{"formula": "organosilicate glass (SiCOH) with one methyl group to three Si (modelled as Si30C10O55H30)", "case": "one CO2 molecule, at one cell's bottleneck, in a ring of 11 Si and 11 O atoms, centred 2.1 Å from the nearest atom of the undisturbed glass, closest contact O to H 2.34 Å", "xc": "r2SCAN on r2SCAN+rVV10 geometries", "remark": "not checked against measurements; the glass is a bond-switching model", "bottleneck energy of the easiest permeation path through the glass, relative to the permeant in vacuum [eV]": 0.59, "activation energy for diffusion, from the most stable site to the top of the easiest path through the glass [eV]": 0.79}
{"formula": "organosilicate glass (SiCOH) with two methyl groups to three Si (modelled as Si27C18O45H54)", "case": "one CO molecule, at one cell's bottleneck, centred 1.86 Å from the nearest atom of the undisturbed glass, closest contact O to H 2.24 Å", "xc": "r2SCAN+rVV10", "remark": "not checked against measurements; the glass is a bond-switching model", "bottleneck energy of the easiest permeation path through the glass, relative to the permeant in vacuum [eV]": 0.48, "activation energy for diffusion, from the most stable site to the top of the easiest path through the glass [eV]": 0.68, "zero-point energy correction to the permeation barrier [eV]": 0.04}
{"formula": "non-crystalline AlN", "case": "one Ar atom, bottleneck geometry for a single cell: centre to nearest atom of the empty glass 1.41 Å, shortest guest–glass separation Ar···Al 2.11 Å", "xc": "PBE0-D3(BJ) on r2SCAN+rVV10 geometries", "remark": "not checked against measurements; a learned potential made the glass; bonds of the glass change; one of the path's saddles is unconfirmed, so the barrier may be too low; a lower path may be missing", "bottleneck energy of the easiest permeation path through the glass, relative to the permeant in vacuum [eV]": 6.36, "activation energy for diffusion, from the most stable site to the top of the easiest path through the glass [eV]": 4.87}
{"formula": "amorphous Si4O5N2", "case": "one Kr atom, at one cell's bottleneck, in a ring of 6 Si, 3 N and 3 O atoms, centred 1.98 Å from the nearest atom of the undisturbed glass, closest contact Kr to O 2.69 Å", "xc": "rev-vdW-DF2 on r2SCAN+rVV10 geometries", "remark": "not checked against measurements; a learned potential made the glass", "bottleneck energy of the easiest permeation path through the glass, relative to the permeant in vacuum [eV]": 2.54, "activation energy for diffusion, from the most stable site to the top of the easiest path through the glass [eV]": 2.78}
{"formula": "phosphosilicate glass with one P to eight Si (modelled as Si32P4O74)", "case": "one Ar atom", "xc": "r2SCAN on r2SCAN+rVV10 geometries", "remark": "not checked against measurements; the glass is a bond-switching model", "median permeation barrier over 5 cells (highest point on the lowest-barrier path through the glass, relative to the free gas) [eV]": 1.27, "median E_a for diffusion (highest transition state on the easiest route through the glass vs. the most stable site, n = 5 cells) [eV]": 1.32}
{"formula": "amorphous Si46N32C26H28 (SiCN:H, [H] = 21 at.%)", "case": "one H2O molecule, at the diffusion bottleneck of one model cell, within a ring of 11 silicon, 5 carbon and 6 nitrogen atoms, centred 1.71 Å from the nearest atom of the undistorted glass, with a closest contact of 1.60 Å between H and H", "xc": "r2SCAN on r2SCAN+rVV10 geometries", "remark": "not checked against measurements; the glass is a bond-switching model; for the intact gas, which may also react with the glass", "bottleneck energy of the easiest permeation path through the glass, relative to the permeant in vacuum [eV]": 0.16, "activation energy for diffusion, from the most stable site to the top of the easiest path through the glass [eV]": 1.20}
{"formula": "low-density SiO2 glass", "case": "one Ar atom, closest guest–host pair Ar···O at 2.97 Å, in one cell's bottleneck, bounded by a ring of 10 Si plus 10 O and centred 2.87 Å from the nearest atom of the glass without the guest", "xc": "rev-vdW-DF2 on r2SCAN+rVV10 geometries", "remark": "not checked against measurements; the glass is a bond-switching model; the top is approximate, as no saddle converged", "bottleneck energy of the easiest permeation path through the glass, relative to the permeant in vacuum [eV]": 0.00, "activation energy for diffusion, from the most stable site to the top of the easiest path through the glass [eV]": 0.22}
{"formula": "non-crystalline GeS2", "case": "one He atom, bottleneck geometry for a single cell: centre to nearest atom of the empty glass 2.25 Å, shortest guest–glass separation He···S 2.66 Å", "xc": "r2SCAN+rVV10", "remark": "not checked against measurements; a learned potential made the glass", "bottleneck energy of the easiest permeation path through the glass, relative to the permeant in vacuum [eV]": 0.33, "activation energy for diffusion, from the most stable site to the top of the easiest path through the glass [eV]": 0.36, "zero-point energy correction to the permeation barrier [eV]": 0.04}
{"formula": "non-crystalline MgSiO3", "case": "one H2 molecule", "xc": "r2SCAN on r2SCAN+rVV10 geometries", "remark": "not checked against measurements; a learned potential made the glass; in some cells counted from a lower form of the glass, or a lower path may be missing", "median permeation barrier over 5 cells (highest point on the lowest-barrier path through the glass, relative to the free gas) [eV]": 1.41, "median E_a for diffusion (highest transition state on the easiest route through the glass vs. the most stable site, n = 5 cells) [eV]": 1.27}
{"formula": "amorphous Zr2Al2O7", "case": "one He atom, at one cell's bottleneck, in a ring of 2 Al, 2 Zr and 4 O atoms, centred 1.59 Å from the nearest atom of the undisturbed glass, closest contact He to Al 1.74 Å", "xc": "r2SCAN on r2SCAN+rVV10 geometries", "remark": "not checked against measurements; a learned potential made the glass; bonds of the glass change", "bottleneck energy of the easiest permeation path through the glass, relative to the permeant in vacuum [eV]": 2.09, "activation energy for diffusion, from the most stable site to the top of the easiest path through the glass [eV]": 1.54}
{"formula": "silicon oxycarbide (amorphous, 9 at% C, 0 at% H, model formula Si42C10O64)", "case": "one He atom, bottleneck of one cell, ring = 10 Si + 1 C + 9 O, d(bottleneck center–nearest atom) = 2.34 Å in the unperturbed host, guest–host d_min = 2.38 Å for He···O", "xc": "rev-vdW-DF2 on r2SCAN+rVV10 geometries", "remark": "not checked against measurements; the glass is a bond-switching model", "bottleneck energy of the easiest permeation path through the glass, relative to the permeant in vacuum [eV]": 0.15, "activation energy for diffusion, from the most stable site to the top of the easiest path through the glass [eV]": 0.21}
{"formula": "carbon-bridged OSG (SiCOH) with bridging CH2:O = 1:3 (model Si32C16O48H32)", "case": "one triplet O2 molecule, bottleneck site of one cell, centred 2.11 Å from the nearest atom of the original gas-free glass, encircled by 8 Si, 2 C and 6 O ring atoms, nearest contact oxygen to hydrogen at 2.23 Å", "xc": "rev-vdW-DF2 on r2SCAN+rVV10 geometries", "remark": "not checked against measurements; the glass is a bond-switching model; the search can miss sites where the gas takes an electron or reacts", "bottleneck energy of the easiest permeation path through the glass, relative to the permeant in vacuum [eV]": 0.71, "activation energy for diffusion, from the most stable site to the top of the easiest path through the glass [eV]": 0.98}
{"formula": "a-SiOCN (11 at.% H, Si40O40N18C10H14 supercell)", "case": "one NH3 molecule", "xc": "rev-vdW-DF2 on r2SCAN+rVV10 geometries", "remark": "not checked against measurements; the glass is a bond-switching model", "median permeation barrier over 5 cells (highest point on the lowest-barrier path through the glass, relative to the free gas) [eV]": 0.53, "median E_a for diffusion (highest transition state on the easiest route through the glass vs. the most stable site, n = 5 cells) [eV]": 1.25}
{"formula": "fluorosilicate glass (SiOF) with 7% F (modelled as Si36F8O68)", "case": "one Cl2 molecule, at one cell's bottleneck, in a ring of 9 Si and 9 O atoms, centred 2.36 Å from the nearest atom of the undisturbed glass, closest contact Cl to O 2.72 Å", "xc": "r2SCAN on r2SCAN+rVV10 geometries", "remark": "not checked against measurements; the glass is a bond-switching model", "bottleneck energy of the easiest permeation path through the glass, relative to the permeant in vacuum [eV]": 1.38, "activation energy for diffusion, from the most stable site to the top of the easiest path through the glass [eV]": 1.43}
{"formula": "hydrogenated amorphous silicon carbide (SiC:H) with 42% H (modelled as Si40C44H60)", "case": "one He atom, at one cell's bottleneck, centred 1.22 Å from the nearest atom of the undisturbed glass, closest contact He to H 2.04 Å", "xc": "rev-vdW-DF2 on r2SCAN+rVV10 geometries", "remark": "not checked against measurements; the glass is a bond-switching model", "bottleneck energy of the easiest permeation path through the glass, relative to the permeant in vacuum [eV]": 0.31, "activation energy for diffusion, from the most stable site to the top of the easiest path through the glass [eV]": 0.35}
{"formula": "non-crystalline Ga2O3", "case": "one He atom, closest guest–host pair He···O at 1.98 Å, in one cell's bottleneck, bounded by a ring of 5 Ga plus 5 O and centred 1.52 Å from the nearest atom of the glass without the guest", "xc": "r2SCAN+rVV10", "remark": "not checked against measurements; a learned potential made the glass", "bottleneck energy of the easiest permeation path through the glass, relative to the permeant in vacuum [eV]": 1.80, "activation energy for diffusion, from the most stable site to the top of the easiest path through the glass [eV]": 1.70, "zero-point energy correction to the permeation barrier [eV]": 0.08}
{"formula": "non-crystalline Si3N4", "case": "one Ne atom, closest guest–host pair Ne···N at 2.20 Å, in one cell's bottleneck, bounded by a ring of 5 Si plus 5 N and centred 1.18 Å from the nearest atom of the glass without the guest", "xc": "r2SCAN+rVV10", "remark": "not checked against measurements; a learned potential made the glass; bonds of the glass change", "bottleneck energy of the easiest permeation path through the glass, relative to the permeant in vacuum [eV]": 4.38, "activation energy for diffusion, from the most stable site to the top of the easiest path through the glass [eV]": 4.11, "zero-point energy correction to the permeation barrier [eV]": 0.05}
{"formula": "non-crystalline Al2SiO5", "case": "one Ar atom, bottleneck of one cell, ring = 4 Al + 2 Si + 6 O, d(bottleneck center–nearest atom) = 1.58 Å in the unperturbed host, guest–host d_min = 2.51 Å for Ar···O", "xc": "PBE0-D3(BJ) on r2SCAN+rVV10 geometries", "remark": "not checked against measurements; a learned potential made the glass; bonds of the glass change", "bottleneck energy of the easiest permeation path through the glass, relative to the permeant in vacuum [eV]": 3.77, "activation energy for diffusion, from the most stable site to the top of the easiest path through the glass [eV]": 3.58}
{"formula": "a-Si:H with C_H = 10 at.% (simulation cell: H12Si108)", "case": "one Ne atom, bottleneck of one supercell, 11-atom Si ring, centered 1.47 Å from the nearest atom of the pristine host, shortest guest–host distance 2.11 Å for Ne···H", "xc": "r2SCAN+rVV10", "remark": "not checked against measurements; a learned potential made the glass; the top is approximate, as no saddle converged", "bottleneck energy of the easiest permeation path through the glass, relative to the permeant in vacuum [eV]": 1.38, "activation energy for diffusion, from the most stable site to the top of the easiest path through the glass [eV]": 1.30, "zero-point energy correction to the permeation barrier [eV]": 0.03}
{"formula": "amorphous SiO2 with one OH group to six Si (modelled as Si36O75H6)", "case": "one HF molecule", "xc": "r2SCAN on r2SCAN+rVV10 geometries", "remark": "not checked against measurements; the glass is a bond-switching model; in some cells a lower path may be missing", "median permeation barrier over 5 cells (highest point on the lowest-barrier path through the glass, relative to the free gas) [eV]": 0.10, "median E_a for diffusion (highest transition state on the easiest route through the glass vs. the most stable site, n = 5 cells) [eV]": 0.63}
{"formula": "non-crystalline ZrO2", "case": "one N2 molecule, closest guest–host pair N···O at 2.25 Å, in one cell's bottleneck, bounded by a ring of 5 Zr plus 5 O and centred 1.2 Å from the nearest atom of the glass without the guest", "xc": "rev-vdW-DF2 on r2SCAN+rVV10 geometries", "remark": "not checked against measurements; a learned potential made the glass; bonds of the glass change; for the intact gas, which may also react with the glass; a lower path may be missing", "bottleneck energy of the easiest permeation path through the glass, relative to the permeant in vacuum [eV]": 4.71, "activation energy for diffusion, from the most stable site to the top of the easiest path through the glass [eV]": 3.54}
{"formula": "non-crystalline HfSiO4", "case": "one Kr atom, bottleneck of one cell, ring = 2 Hf + 5 Si + 7 O, d(bottleneck center–nearest atom) = 2.26 Å in the unperturbed host, guest–host d_min = 2.74 Å for Kr···O", "xc": "r2SCAN+rVV10", "remark": "not checked against measurements; a learned potential made the glass", "bottleneck energy of the easiest permeation path through the glass, relative to the permeant in vacuum [eV]": 1.84, "activation energy for diffusion, from the most stable site to the top of the easiest path through the glass [eV]": 2.22, "zero-point energy correction to the permeation barrier [eV]": 0.02}
{"formula": "non-crystalline HfO2", "case": "one N2 molecule", "xc": "r2SCAN on r2SCAN+rVV10 geometries", "remark": "not checked against measurements; a learned potential made the glass; for the intact gas, which may also react with the glass; in some cells the gas reacts beyond the saddle, or a lower path may be missing, or the gas is partly an ion, which semilocal DFT favours, or the gas only turns or shifts at the saddle", "median permeation barrier over 5 cells (highest point on the lowest-barrier path through the glass, relative to the free gas) [eV]": 5.16, "median E_a for diffusion (highest transition state on the easiest route through the glass vs. the most stable site, n = 5 cells) [eV]": 3.49}
{"formula": "non-crystalline Ta2O5", "case": "one Ar atom, bottleneck geometry for a single cell: centre to nearest atom of the empty glass 1.24 Å, shortest guest–glass separation Ar···O 2.64 Å", "xc": "r2SCAN on r2SCAN+rVV10 geometries", "remark": "not checked against measurements; a learned potential made the glass; bonds of the glass change; one of the path's saddles is unconfirmed, so the barrier may be too low", "bottleneck energy of the easiest permeation path through the glass, relative to the permeant in vacuum [eV]": 4.14, "activation energy for diffusion, from the most stable site to the top of the easiest path through the glass [eV]": 3.16}
{"formula": "BPSG dielectric containing three boron and two phosphorus atoms per 14 silicon atoms (represented by Si28B6P4O75)", "case": "one HF molecule, bottleneck of one cell, ring = 8 Si + 2 B + 10 O, d(bottleneck center–nearest atom) = 2.28 Å in the unperturbed host, guest–host d_min = 1.49 Å for H···O", "xc": "PBE0-D3(BJ) on r2SCAN+rVV10 geometries", "remark": "not checked against measurements; the glass is a bond-switching model; for the intact gas, which may also react with the glass", "bottleneck energy of the easiest permeation path through the glass, relative to the permeant in vacuum [eV]": 0.31, "activation energy for diffusion, from the most stable site to the top of the easiest path through the glass [eV]": 0.91}
{"formula": "non-crystalline HfAl2O5", "case": "one H2O molecule, bottleneck geometry for a single cell: centre to nearest atom of the empty glass 1.73 Å, shortest guest–glass separation H···O 1.30 Å", "xc": "rev-vdW-DF2 on r2SCAN+rVV10 geometries", "remark": "not checked against measurements; a learned potential made the glass; for the intact gas, which may also react with the glass", "bottleneck energy of the easiest permeation path through the glass, relative to the permeant in vacuum [eV]": 1.52}
{"formula": "amorphous SiBCN with 8% H (modelled as Si28B24N54C8H10)", "case": "one H2 molecule, at one cell's bottleneck, in a ring of 4 Si, 3 B and 7 N atoms, centred 1.89 Å from the nearest atom of the undisturbed glass, closest contact H to N 1.93 Å", "xc": "r2SCAN on r2SCAN+rVV10 geometries", "remark": "not checked against measurements; the glass is a bond-switching model; for the intact gas, which may also react with the glass", "bottleneck energy of the easiest permeation path through the glass, relative to the permeant in vacuum [eV]": 1.33, "activation energy for diffusion, from the most stable site to the top of the easiest path through the glass [eV]": 1.39}
{"formula": "amorphous carbon hydrogenated to 36 at.% H (model composition C96H54)", "case": "one NH3 molecule, at the bottleneck of one cell, 17-membered C ring, centered 1.54 Å from the nearest atom of the unperturbed glass, shortest contact H–H 1.67 Å", "xc": "r2SCAN+rVV10", "remark": "not checked against measurements; the glass is a bond-switching model; for the intact gas, which may also react with the glass", "bottleneck energy of the easiest permeation path through the glass, relative to the permeant in vacuum [eV]": 1.79, "activation energy for diffusion, from the most stable site to the top of the easiest path through the glass [eV]": 2.19, "zero-point energy correction to the permeation barrier [eV]": 0.13}